{"formula": "ferroelectric orthorhombic (Pca2_1) Hf0.5Zr0.5O2(111) sandwiched between short-circuited Ir(111) electrodes", "case": "6 cation planes thick, ordered alloy, fcc Ir strained to fit the film, abrupt single-domain model, polarization counted from cubic fluorite, with 1/2 O removed for each outermost cation at its top interface, polarized toward the top interface", "xc": "RPBE on r2SCAN+rVV10 geometries", "remark": "not checked against measurements; includes any change in the interface's reconstruction", "energy change from the stoichiometric interface (relative to O2 at 0 K, uncorrected) [eV per O removed]": 2.42}
{"formula": "orthorhombic (Pca2_1) Hf0.5Zr0.5O2(001) ferroelectric capacitor with O-terminated RuO2(100) electrodes at zero bias", "case": "8 cation planes thick, ordered alloy, rutile RuO2 strained to fit the film, abrupt single-domain model, polarization counted from cubic fluorite, with 1/2 O removed for each outermost cation at its top interface, polarized toward the top interface, polarity named as it started", "xc": "r2SCAN+rVV10", "remark": "not checked against measurements; the film didn't stay uniform, so its phase and any polarization are only the starting ones; the relaxation didn't fully converge; an electrode reconstructed; an energy is sensitive to spin; the reference film became distorted at an interface; includes any change in the interface's reconstruction", "energy change from the stoichiometric interface (relative to O2 at 0 K, uncorrected) [eV per O removed]": 3.22}